Calculated properties

With G0W0@ωB97X-D3(BJ)//ωB97X-D3(BJ), we obtain for gaseous SiHMe (name: hydrido(methyl)silicon) a binding energy of occupied level 1 counted down from the HOMO, degenerate levels counted once of 8.8 eV, a binding energy of occupied level 2 counted down from the HOMO, degenerate levels counted once of 11.5 eV, a binding energy of occupied level 3 counted down from the HOMO, degenerate levels counted once of 14.5 eV and a binding energy of occupied level 4 counted down from the HOMO, degenerate levels counted once of 16.2 eV.
With G0W0@ωB97X-D3(BJ)//ωB97X-D3(BJ), we obtain for gaseous Ta(O)Me2 (name: dimethyloxotantalum) (remark: not checked against measurements) a binding energy of occupied level 1 counted down from the HOMO, degenerate levels counted once of 7.8 eV, a binding energy of occupied level 2 counted down from the HOMO, degenerate levels counted once of 10.2 eV, a binding energy of occupied level 3 counted down from the HOMO, degenerate levels counted once of 11.1 eV, a binding energy of occupied level 4 counted down from the HOMO, degenerate levels counted once of 11.8 eV, a binding energy of occupied level 5 counted down from the HOMO, degenerate levels counted once of 11.9 eV and a binding energy of occupied level 6 counted down from the HOMO, degenerate levels counted once of 14.2 eV.